M06-HF predicts that AgBS2 in I-42d (-3% biaxial strain in the (001) plane) has a computed Eg of 7.97 eV.
vdW-DF3-opt2 gives Mg1 S1 Se4 Zn4 in I-4m2, No. 119 ([001] axis strained uniaxially by -2%) an elastic strain energy of 1.412 meV/atom and a uniaxial stress (tension positive) of -0.835 GPa.